Calculations on CrCu<sub>6</sub>O<sub>8</sub> in Pm-3 with r2SCAN+U yield a bulk modulus of 170 GPa.
Calculations on Al<sub>2</sub>FePt in P4/mmm with DFT (r2SCAN) yield a net magnetic moment of 0.51 μB/atom.
Calculations on MgTiZn<sub>4</sub> in Pmmm with DFT (r2SCAN) yield a shear modulus of 55.0 GPa, a Young's modulus of 137 GPa, a Poisson ratio of 0.24, a density of 5.93 g/cm³, a hydrostatic bulk modulus of 87.1 GPa and a universal anisotropy index of 0.19.
Calculations on Er2OBr3 in C2/m with r2SCAN+rVV10 (remark: 4f levels left out) yield an energy above hull of 13 meV/atom and a density of 6.69 g/cm³.
Calculations on Zr3TiCu2 in P4mm with DFT (r2SCAN) yield a states at the Fermi level of 0.54 per eV per atom.
Calculations on Y4NiSeS2 in P2/m with DFT (r2SCAN) yield a mean Bader charge (Y) of 1.71 e, a mean Bader charge (Ni) of -2.05 e, a mean Bader charge (Se) of -1.56 e and a mean Bader charge (S) of -1.61 e.
Calculations on CrP2O8 in C2/c with DFT (r2SCAN) yield an effective density of valence states at 300 K of 2.1e+20 per cm³, a distance to the next valence band of its spin of 0.00 eV and a distance to the valence top of the other spin of 0.73 eV.
With DFT (r2SCAN), we obtain for AuHfPt in P4/mmm a calculated band gap of 0.00 eV.
Calculations on MnO<sub>6</sub>SnZr in P4<sub>2</sub>nm with r2SCAN+U yield a largest spin moment within a sphere of 2.65 μB and a best other order less best altermagnet of -5.9 meV per magnetic atom.
With hybrid DFT (HSE06), we obtain for Mn4SiO4(TeO3)Br2 in P21/m a calculated band gap of 3.78 eV.
With hybrid DFT (HSE06), we obtain for Zn2GeSiAs4 in I-42m a calculated band gap of 0.45 eV.
With r2SCAN+rVV10 shifted to the HSE06 gap, we obtain for RuTe8Cl2 in C2/c a calculated onset above band gap of 0.49 eV, an onset of direct absorption at 10 per μm of 1.73 eV, a direct absorption at 589 nm of 21 per μm and an efficiency of an ideal solar cell 0.5 μm thick by direct absorption of 17.2 %.
Calculations on Au3In2Sb in Immm with DFT (r2SCAN) yield a states at Fermi level with spin-orbit coupling of 0.39 per eV per atom.
With r2SCAN+rVV10, we obtain for BaCuMnTe3 in Cmcm a net magnetic moment of 0.68 μB/atom.
With DFT (r2SCAN), we obtain for MgRu<sub>4</sub>Sn<sub>3</sub> in I4/mmm an electrons per atom (filled shells, Ru 4d) of 7.7, a band centre from the Fermi level (filled shells, Ru 4d) of -1.93 eV, an electrons per atom (filled shells, Sn 5s) of 1.2, a band centre from the Fermi level (filled shells, Sn 5s) of -8.50 eV, an electrons per atom (filled shells, Sn 5p) of 2.6 and a band centre from the Fermi level (filled shells, Sn 5p) of -4.03 eV.
With r2SCAN+rVV10, we obtain for Ag5Br4Cl2 in C2/m an interband ε2 (3 eV) of 0.39 and an interband ε2 (5 eV) of 2.9.
With DFT (r2SCAN), we obtain for Ca<sub>2</sub>InLa in P4/mmm a shear modulus of 23.8 GPa, a Young's modulus of 57.0 GPa, a Poisson ratio of 0.20, a density of 4.17 g/cm³, a hydrostatic bulk modulus of 31.3 GPa and a universal anisotropy index of 0.66.
Calculations on AsRu<sub>6</sub>Ti<sub>5</sub> in Immm with DFT (r2SCAN) yield an electrons per atom (filled shells, Ti 3d) of 2.8, a band centre from the Fermi level (filled shells, Ti 3d) of -3.17 eV, an electrons per atom (filled shells, Ru 4d) of 7.4, a band centre from the Fermi level (filled shells, Ru 4d) of -3.46 eV, an electrons per atom (filled shells, As 4s) of 1.5 and a band centre from the Fermi level (filled shells, As 4s) of -13.33 eV.
Calculations on La<sub>4</sub>PSn<sub>2</sub> in C2/m with DFT (r2SCAN) yield a shear modulus of 29.0 GPa, a Young's modulus of 73.3 GPa, a Poisson ratio of 0.26, a density of 6.13 g/cm³, a hydrostatic bulk modulus of 48.6 GPa and a universal anisotropy index of 0.79.
Calculations on MnO<sub>6</sub>ScSr<sub>2</sub> in Fm-3m with r2SCAN+U yield a bulk modulus of 163 GPa.
With DFT (r2SCAN), we obtain for CaGaY in P6<sub>3</sub>/mmc a reflectance (450 nm) of 43 %, a reflectance (550 nm) of 57 %, a reflectance (633 nm) of 55 % and a reflectance (650 nm) of 55 %.
With DFT (r2SCAN), we obtain for B<sub>8</sub>La<sub>2</sub>Ru<sub>7</sub> in P4<sub>2</sub>/m a formation energy of -0.57 eV/atom.
Calculations on ZnV4S8 in F-43m with hybrid DFT (HSE06) yield a calculated band gap of 1.44 eV.
With DFT (r2SCAN), we obtain for CuGe in P63/mmc a shear modulus of 35.6 GPa, a Young's modulus of 96.1 GPa, a Poisson ratio of 0.35, a density of 7.41 g/cm³, a hydrostatic bulk modulus of 108 GPa and a universal anisotropy index of 2.5.